{"compound": "tetragonal BaGaAlS4", "space_group": "P4/nbm", "method": "PET-MAD-S 1.6 (machine-learned potential)", "remark": "without LO-TO splitting", "top zone-centre optical mode [cm^-1]": 481}
{"compound": "monoclinic ordered Ga1.5Al0.5NP", "space_group": "Cm", "method": "HSE06", "formation enthalpy [eV per atom]": -0.43}